Calculated properties

Compound & Case & Functional & Energy relative to the unstrained cell [meV/atom] & Mean in-plane stress, positive in tension [GPa] \\
\hline
tetragonal hafnium dioxide & +3% biaxial (110) strain at constant perpendicular cell length & PET-OMat-S (machine-learned potential) & 24.18 & 10.47 \\